## Co5 Fe2 Ni5 [C2/m, no. 12], +1% biaxial strain in the (010) plane
PBEsol results
density of states within about 0.4 eV of the Fermi level: 1.064 states/eV per atom
spin polarisation near the Fermi level: -57.71 %
largest spin moment on one atom: 2.670 μB
energy relative to the unstrained cell: 1.797 meV/atom
mean in-plane stress, positive in tension: 2.690 GPa

## Nb4 Ni3 Rh5 [Pm, no. 6]
PBEsol results
density of states within about 0.4 eV of the Fermi level: 1.115 states/eV per atom

## Mo2 Ta3 W6 [C2/m, no. 12]
PBEsol results
density of states within about 0.4 eV of the Fermi level: 0.438 states/eV per atom
shear modulus (Hill average): 127.9 GPa
Young's modulus (Hill average): 333.7 GPa
Poisson's ratio (Hill average): 0.305
longitudinal speed of sound in a polycrystal: 5.133 km/s
transverse speed of sound in a polycrystal: 2.720 km/s

## As1 La4 S7 [P$\bar{4}$m2, no. 115]
HSE06 results
density of states within about 0.4 eV of the Fermi level: 0.151 states/eV per atom

## Ba5 Ga5 Ge1 [P$\bar{6}$m2, no. 187]
N12 results
density of states within about 0.4 eV of the Fermi level: 0.474 states/eV per atom

## Pb3Ag2Zn2P4 [P-3m1]
OFR2 results
density of states within about 0.4 eV of the Fermi level: 0.166 states/eV per atom

## Ba1 Ca3 Cu2 Rh6 [R3m, no. 160], -3.6% uniaxial strain along [0001]
PBEsol results
density of states within about 0.4 eV of the Fermi level: 0.904 states/eV per atom
energy relative to the unstrained cell: 10.21 meV/atom
uniaxial stress, positive in tension: -5.331 GPa

## Sr3Li2Fe2O5Se2 [I4/mmm]
TASK results
density of states within about 0.4 eV of the Fermi level: 0.126 states/eV per atom
spin polarisation near the Fermi level: -67.74 %
largest spin moment on one atom: 4.163 μB

## Ag4 Cd1 O8 Zn1 [F$\bar{4}$3m, no. 216], on the lattice of Cu4ZnCdO8
rSCAN results
remark: doubtful: the cells may be in different spin or electronic states, so their differences needn't come from the stated change
density of states within about 0.4 eV of the Fermi level: 0.883 states/eV per atom

## Au3Zn8 [C2/m]
r2SCAN results
density of states within about 0.4 eV of the Fermi level: 0.206 states/eV per atom

## Hf2 Mo9 Ti1 [Immm, no. 71]
r2SCAN+SOC results
density of states within about 0.4 eV of the Fermi level: 0.641 states/eV per atom

## CoPd2NiGe8 [C2]
LDA results
density of states within about 0.4 eV of the Fermi level: 0.368 states/eV per atom

## Fe3 Hf4 Pt1 [Pmmm, no. 47], no spin
AM05 results
density of states within about 0.4 eV of the Fermi level: 0.893 states/eV per atom

## Ge3 Si10 Sn1 [R3m, no. 160]
revTPSS results
density of states within about 0.4 eV of the Fermi level: 0.093 states/eV per atom

## Ga1 Hf4 O8 [F$\bar{4}$3m, no. 216], -1.5% biaxial strain in the (001) plane
r2SCAN+SOC results
density of states within about 0.4 eV of the Fermi level: 0.220 states/eV per atom
energy relative to the unstrained cell: 2.443 meV/atom
mean in-plane stress, positive in tension: -1.534 GPa

## C4 Hf5 Mo1 N2 [C2/m, no. 12], on the lattice of Hf5ZrC4N2
r2SCAN results
density of states within about 0.4 eV of the Fermi level: 0.254 states/eV per atom

## Fe5 Ge1 Mn6 [Immm, no. 71]
PBEsol results
remark: doubtful
density of states within about 0.4 eV of the Fermi level: 1.115 states/eV per atom
spin polarisation near the Fermi level: -1.66 %
largest spin moment on one atom: 1.913 μB

## Ba1 Lu1 O8 P2 [P$\bar{3}$m1, no. 164], +2% biaxial strain in the (0001) plane
HSE06 results
density of states within about 0.4 eV of the Fermi level: 0.687 states/eV per atom
energy relative to the unstrained cell: 5.663 meV/atom
mean in-plane stress, positive in tension: 2.790 GPa

## As4 B3 In3 Sb2 [P3m1, no. 156]
r2SCAN results
density of states within about 0.4 eV of the Fermi level: 0.145 states/eV per atom

## Ni2Pd4Cu3Sn3 [P3m1], at 2 GPa
SCAN results
density of states within about 0.4 eV of the Fermi level: 0.455 states/eV per atom

## Mn1 Se5 Ta1 [P2$_1$/m, no. 11]
EV93 results
remark: not the ground state
density of states within about 0.4 eV of the Fermi level: 0.301 states/eV per atom
spin polarisation near the Fermi level: 58.56 %
largest spin moment on one atom: 3.592 μB

## CoAuAgIn [I-4m2], at 1.5 GPa
PBEsol results
density of states within about 0.4 eV of the Fermi level: 0.781 states/eV per atom
largest spin moment on one atom: 1.198 μB

## In6 Ir1 Se1 Te1 [P$\bar{6}$2c, no. 190]
PBEsol results
density of states within about 0.4 eV of the Fermi level: 0.394 states/eV per atom

## As1 Pb1 [C2/m, no. 12], -1.5% uniaxial strain along [001]
r2SCAN+rVV10 results
density of states within about 0.4 eV of the Fermi level: 0.182 states/eV per atom
energy relative to the unstrained cell: 1.201 meV/atom
uniaxial stress, positive in tension: -0.902 GPa